Simulation summary

compound	space group	system	functional	remark	highest zone-center phonon [cm-1]
CsCl-type NiMn	-	+2% (001) biaxial strain, out-of-plane dimension fixed	MEAM (force field)	without LO-TO splitting	294
Ga2AlP2As	P3m1	-	PET-OMAD-S (machine-learned potential)	without LO-TO splitting	433
SnO	-	2D form, biaxially strained in plane by +2%	PET-OMAD-S (machine-learned potential)	without LO-TO splitting	449
Bi$_2$InGaO$_6$	P$\bar{6}$m2	-	SevenNet-0 (machine-learned potential)	without LO-TO splitting	595
Hf$_2$ZrNbO$_8$	Pmm2	-	SevenNet-0 (machine-learned potential)	without LO-TO splitting	607
ZrRuN$_2$	R$\bar{3}$m	uniaxial [11$\bar{2}$0] strain of +3%, laterally clamped	SevenNet-0+D3(BJ) (machine-learned potential)	without LO-TO splitting	376
HgZnSSe	R3m	+3% (0001) biaxial strain, out-of-plane dimension fixed	CHGNet 0.3.0 (machine-learned potential)	without LO-TO splitting	174
Al2PAs	P3m1	+1% biaxial strain in the (0001) plane	DFT-PBE	without LO-TO splitting	400
CdHg$_2$S$_3$	Imm2	-	RPBE	without LO-TO splitting	286
cubic Na$_3$SbSe$_4$	-	-1% equibiaxial strain in (001)	DFT-PBEsol	without LO-TO splitting	247
Li$_2$PbSn	P4/mmm	uniaxial strain ε = +1.5% along [110]	MACE-MPA-0 (machine-learned potential)	without LO-TO splitting	271
NaH$_2$PO$_3$Te	Cm	-	DFT-PBEsol	without LO-TO splitting	2392
MgZnO$_2$	P3m1	-	DFT-r2SCAN	without LO-TO splitting	542
fluorite-type CoSi2	Fm-3m	-	r2SCAN+rVV10	without LO-TO splitting	355
Pb2SnTiO6	P4/mmm	-	SevenNet-l3i5 (machine-learned potential)	without LO-TO splitting	702
Cu$_2$InGaO$_4$	P$\bar{3}$m1	shear strain of +1.12% between the [1$\bar{1}$00] and [0001] directions	DFT-PBEsol	without LO-TO splitting	724